Calculated properties

r2SCAN run on ScVRu2 (space group #123), (102) facet finished: electron work function = 4.37 eV